Formula	Space group	Case	Functional	Remark	Result
CdLi$_4$Na$_2$Cl$_8$	I4/mmm	-	PBEsol+D3(BJ)	-	elastic Debye temperature 330.9 K
Sn$_2$Pb$_2$S$_3$Se$_3$	C2/m	two-dimensional structure, 2-layer stack	rVV10	doubtful: the average over energy may be far from the value at the Fermi level itself, and can even change the other way	density of states within about 0.2 eV of the Fermi level 0.515 states/eV per atom
β-NbNO	-	P substituting for O (P$_\text{O}$), doped with 12.5% phosphorus	DFT (PBEsol)	-	lattice constant a 4.978 Å; lattice constant b 5.123 Å; lattice constant c 5.186 Å; mean distance from the doped site to its 3 nearest neighbours 2.218 Å; change in volume per atom 2.585 %
Zr$_2$Cu(1 1 0) surface	C2/m	t$_{film}$ = 12.0 Å	DFT (PBEsol)	-	work function 3.4 eV
HgZnSeTe	P3m1	(11-20) surface, 4.3 Å film	DFT (PBEsol)	-	surface energy 0.2 J/m2
BiSb$_3$Se$_6$	Cm	Si substituting for Sb (Si$_\text{Sb}$) (site 1 of 3), 1/9 substitution	optB88-vdW	doubtful: it includes the strain energy of another functional's geometry	substitution energy 0.7 eV
Pb$_4$S$_2$SeTe	P$\bar{1}$	neutral Se monovacancy (V$_\text{Se}$), 32-atom host supercell, chemical potentials taken from the elemental phases	DFT (r2SCAN)	doubtful: it includes the strain energy of another functional's geometry	formation energy 2.5 eV
NiPdSi$_2$(0 1 0) surface	P2$_1$/m	t$_{film}$ = 5.1 Å	DFT (r2SCAN)	doubtful	density of states within about 0.2 eV of the Fermi level 0.350 states/eV per atom
SnGeSe2	R3m	(11-20) surface, 8.2 Å film	HSE06@PBE	-	ionization energy 5.1 eV
AlCr$_2$	-	(110) slab, ~8 Å thick, outermost Al replaced by Tl	DFT (r2SCAN)	-	work function 4.6 eV
WMoBa$_2$O$_8$	I$\bar{4}$	-	PBE0@PBE	-	computed band gap 6.7 eV
AlInS$_3$	Cc	-	PBE0@PBE	-	computed band gap 3.5 eV